Simulation summary

We ran PBEsol on BaSrF2 in R-3m and found that its stiffness matrix element C13 is 23.96 GPa, its stiffness matrix element C33 is 64.11 GPa, its stiffness matrix element C44 is 16.86 GPa, its ν_VRH is 0.312, its polycrystalline longitudinal elastic wave velocity vl is 3.852 km s⁻¹ and its vt (polycrystal) is 2.015 km s⁻¹.

When the neutral Hf vacancy in orthorhombic MgMnHfSe4 in Imma, No. 74 (28 atoms per supercell) is calculated with r²SCAN, the near-Fermi-level density of states (DOS, window half-width ≈ 0.4 eV) is 0.394 states/eV per atom, the M_tot per cell is 0.002 μ_B and the maximum atom-resolved spin moment is 3.937 μ_B.

We ran PET-OMAD-S (machine-learned potential) on monoclinic ordered InP0.6Sb0.4 in C2, No. 5 and found that its G_Hill is 24.66 GPa, its isotropic Young's modulus in the Voigt–Reuss–Hill (VRH) scheme is 64.14 GPa, its ν_VRH is 0.300, its HV (empirical estimate) is 3.724 GPa, its polycrystalline longitudinal elastic wave velocity vl is 4.048 km s⁻¹ and its vt (polycrystal) is 2.162 km s⁻¹.

When cubic NiAlGe (110) in F-43m, No. 216 (9.9 Å slab) is calculated with HSE06 (remark: doubtful: it includes the strain energy of another functional's geometry), the surface formation energy is 1.50 J/m2.

When the (010) surface of Sc3NiZn2 in Cmmm (13.7 Å film) is calculated with r²SCAN (remark: doubtful), the near-Fermi-level density of states (DOS, window half-width ≈ 0.2 eV) is 0.703 states/eV per atom.

When monoclinic ordered CsK0.5Na0.5AuAs in Pm, No. 6 is calculated with HSE06 (remark: doubtful: the cell and its end members may not have kept one structure), the formation energy referenced to the Pm phases of K3NaAu2As2 and Cs3NaAu2As2 is 12.99 meV/atom.

When orthorhombic Zn2CdO3 (100) in Cmc21, No. 36 (10.1 Å slab) is calculated with r²SCAN, the surface formation energy is 1.13 J/m2.

When orthorhombic Au4InSn2 (010) in Pbam, No. 55 (5.2 Å slab) is calculated with r²SCAN+SOC (remark: doubtful: it includes the strain energy of another functional's geometry), the surface formation energy is 0.58 J/m2.

We ran PBEsol on orthorhombic Ni3Cu2Ga in Cmmm, No. 65 and found that its near-Fermi-level density of states (DOS, window half-width ≈ 0.2 eV) is 0.572 states/eV per atom.

We ran HSE06 on the (11-20) surface of NaYTl2Cl6 in R-3 (7.5 Å film) and found that its calculated smallest valence-to-conduction band gap at the same k-point is 5.120 eV.

We ran HISS on Fe on the Si site in orthorhombic Co2Si (dicobalt silicide) in Pnma, No. 62 (with 25% iron) and found that its near-Fermi-level density of states (DOS, window half-width ≈ 0.4 eV) is 0.179 states/eV per atom, its DOS spin polarization near EF is 11.56 %, its M_tot per cell is 14.85 μ_B and its maximum atom-resolved spin moment is 3.255 μ_B.

We ran PBEsol on Hf on the Y site in monoclinic MgY2Ni9 in C2/m, No. 12 (sublattice concentration 1/6) and found that its cell length a is 8.371 angstrom, its lattice constant b is 4.833 angstrom, its length of lattice vector c is 8.398 angstrom, its mean dopant–neighbour distance over the 16 closest atoms is 2.899 angstrom and its per-atom volume change ΔV/V0 is -0.977 %.

We ran LDA on cubic TiCrIrZn (110) in F-43m, No. 216 (4.3 Å slab) (remark: doubtful: it includes the strain energy of another functional's geometry) and found that its surface formation energy is 2.37 J/m2.

We ran PBEsol on a neutral Ti-on-Ni antisite (site 2 of 3) in monoclinic TiPt4Ni3Si8 in Pm, No. 6 (32-atom cell, chemical potentials of the pure elements) and found that its E_f is 0.17 eV.

We ran PBEsol on the (111) surface of Hf2Rh6C in Fm-3m (13.7 Å film) and found that its surface formation energy is 2.57 J/m2.

We ran r²SCAN on Cr on the Cd site in stannite CCdTS in I-42m, No. 121 (sublattice concentration 1/4) and found that its M_tot per cell is 4.003 μ_B and its maximum atom-resolved spin moment is 3.703 μ_B.

When Bi on the Y site (next to 5 P and 1 Se) in tetragonal Y4P3Se in I4/mmm, No. 139 (sublattice concentration 1/16) is calculated with LDA (remark: doubtful: it includes the strain energy of another functional's geometry), the energy of substitution is 4.31 eV.

When the neutral Mg vacancy in tetragonal MgZn5O6 in P-4m2, No. 115 (48-atom cell, chemical potentials of the pure elements) is calculated with MACE-MPA-0 (machine-learned potential), the E_f is 6.53 eV.

We ran HISS+SOC on a freestanding sheet of orthorhombic MgSn2O3 in Pmm2, No. 25 (thickness 1 layer) (remark: doubtful) and found that its E_vac − E_CBM is 1.43 eV.

We ran HSE06 on the (001) surface of CdAs2 in P21/c (8.2 Å film) (remark: doubtful: the cells may differ in a second way, such as a distortion that only some of them made, so their differences needn't come from the stated change) and found that its VBM depth below vacuum is 4.87 eV.

We ran r²SCAN on Zn on the Ag site (site 2 of 6) in trigonal Ag3Al5 in P3m1, No. 156 (with 16.7% zinc) and found that its near-Fermi-level density of states (DOS, window half-width ≈ 0.4 eV) is 0.336 states/eV per atom.

We ran MACE-MPA-0 (machine-learned potential) on Hf2ZrCo4Si4 in Immm and found that its bulk elastic modulus is 198 GPa.

We ran HSE06 on the (010) surface of SrWO4 in Cmc21 (14.5 Å film) and found that its VBM depth below vacuum is 7.77 eV.

We ran r²SCAN+D3(BJ) on monoclinic ordered Hf0.75Ti0.25Br2.5I0.5 in Cm, No. 8 and found that its volume is 32.0 Å^3/atom.